[PET-OMAD-S+D3(BJ) (machine-learned potential)] rhombohedral ZrRuN2 (R-3m), (0001) plane strained biaxially by +2%, remaining dimensions unchanged: softest optical mode frequency at q = 0 (negative if unstable) = 126.9 cm^-1
[DFT-PBEsol] rhombohedral HfSiC2 (R3m): softest optical mode frequency at q = 0 (negative if unstable) = 125.4 cm^-1
[MACE-MPA-0 (machine-learned potential)] trigonal Al2PAs (P3m1): softest optical mode frequency at q = 0 (negative if unstable) = 95.41 cm^-1
[MACE-MPA-0 (machine-learned potential)] PbRu2HfO6 (P4/mmm): softest optical mode frequency at q = 0 (negative if unstable) = -222.1 cm^-1
[DFT-PBEsol] hexagonal HfTaN2 (P-6m2), +1.5% [0001] uniaxial strain, lateral dimensions fixed: softest optical mode frequency at q = 0 (negative if unstable) = 111.3 cm^-1
[DFT-PBEsol] SiGe3 (P-4m2), +3.6% biaxial strain in the (001) plane, other dimensions held: softest optical mode frequency at q = 0 (negative if unstable) = 87.29 cm^-1
[MACE-MPA-0 (machine-learned potential)] tetragonal LiScO2 (P4_12_12): softest optical mode frequency at q = 0 (negative if unstable) = 35.12 cm^-1
[PBE+D3(BJ)] MgCaCl4 (P2/m): softest optical mode frequency at q = 0 (negative if unstable) = 74.54 cm^-1, orientationally averaged electronic relative permittivity ε_r,∞ = 2.850, n_∞ (orientational average) = 1.688
[GFN1-xTB (tight binding)] trigonal In6PAs5 (P3m1), +1.2% (0001) biaxial strain: softest optical mode frequency at q = 0 (negative if unstable) = 10.80 cm^-1
[PET-OMat-S (machine-learned potential)] D03 Fe3Al, at 2.5 GPa: softest optical mode frequency at q = 0 (negative if unstable) = 210.3 cm^-1
[DFT-PBEsol] orthorhombic NbTa (Cmmm): softest optical mode frequency at q = 0 (negative if unstable) = 119.8 cm^-1
[DFT-r2SCAN] GaBP2 (R3m), -3% biaxial strain in the (0001) plane: softest optical mode frequency at q = 0 (negative if unstable) = 135.4 cm^-1